compound; space group; case; theory; result; expt.
3R-molybdenum diselenide; -; (0001) in-plane biaxial strain of -1%; GW (G0W0@PBE); calculated min. direct gap 2.041 eV; unstrained MoSe2 (2H, P63/mmc): smallest direct gap 1.69 eV (single crystal, 77 K, A exciton series limit, E perpendicular to c, exciton absorption series)
cubic ZrO2; Fm-3m; at 2.5 GPa; HSE06@PBE; calculated electronic band gap 5.35 eV; ZrO2 (cubic fluorite, Fm-3m) at ambient pressure: band gap 5.8 eV (indirect)
monoclinic Bi2CuSn; #6; -; DFT (LDA); DOS within ~0.2 eV of EF 0.521 states/eV per atom; -
orthorhombic Al2GaO6Sc; #51; 67% unlike-species pairs, Pmma ordering; DFT (LDA); calculated electronic band gap 2.06 eV; -
trigonal C3PbSi3Sn; #156; (0001) in-plane biaxial strain of +0.8%; rev-vdW-DF2; volume per atom 15.5 A^3/atom; -
orthorhombic lead palladium oxide; #74; -; DFT (LDA); E_f -1.09 eV atom⁻¹; -
chalcopyrite zinc silicon arsenide; #122; (100) in-plane biaxial strain of -2%; PBEsol+U; volume per atom 20.7 A^3/atom; -
Nb3NiZn; I4mm; +0.8% uniaxial strain along [100]; DFT-PBE; volume per atom 16.0 A^3/atom; -